Crystal, Symmetry, System, Theory, Work function [eV]
ScCl, R-3m, "atomically thin sheet, 1-layer-thick film", rev-vdW-DF2, 4.62